DFT results

crystal, space group, functional, shallow-donor binding energy in the hydrogenic effective-mass approximation [meV], aB* of a hydrogen-like donor [Å], static dielectric constant for point-charge screening
Hg3 S2 Se4 Zn3, "I-42d, tetragonal", r²SCAN+rVV10, 3.9, 118.1, 15.4
ordered In₀.₅Ga₁.₅GeS, "C2, monoclinic", r²SCAN, 3.9, 115.9, 16.1
Mg1 Se2, "Pnnm, orthorhombic", r²SCAN, 75.6, 9.7, 9.8
rock-salt GaN, Fm-3m, r²SCAN, 1.4, 95.5, 52.5